DFT results

orthorhombic VO$_2$ (Pnnm), fixed MnO$_2$ cell by LDA → magnetization M 0.00 Bohr magnetons per atom
TaMoGeSi3 (P4mm) by PET-OMat-S (machine-learned potential) → elastic stiffness constant C$_{44}$ 159.3 GPa, Voigt-Reuss-Hill Poisson ratio ν$_{VRH}$ 0.195, polycrystalline longitudinal sound velocity 6.604 km s⁻¹, polycrystalline transverse sound velocity 4.063 km s⁻¹, θ$_D$^el 546.4 K
monoclinic ordered Fe$_2$As$_{0.5}$P$_{0.5}$ (P2$_1$/m), in the ferromagnetic phase by PBE → ΔE$_f$ -0.24 eV atom⁻¹
monoclinic Al$_3$ScZn$_2$O$_8$ (Cm) by r2SCAN+rVV10 → calculated min. direct gap 3.301 eV
Hg2Zn2SeTe3 (Pm) by PBE → ΔE$_f$ -0.34 eV atom⁻¹
orthorhombic MoNb (Cmmm) by PBE+D2 → average volume per atom 16.8 Å³/atom
Lu2Zn17 (R-3m), +1.6% biaxial strain in the (0001) plane by r2SCAN → DOS within ~0.4 eV of E$_F$ 0.216 states/eV per atom, energy difference ΔE with respect to the unstrained lattice 4.899 meV per atom, average in-plane stress (σ$_{xx}$ + σ$_{yy}$)/2 (tensile > 0) 3.179 GPa
cubic SnO$_2$ (Pa$\bar{3}$), ε$_{biax}$ = +2% in the (111) plane by GLLB-SC → calculated electronic band gap 1.90 eV [experiment: unstrained SnO2 (P42/mnm): band gap = 3.6 eV (0 K)]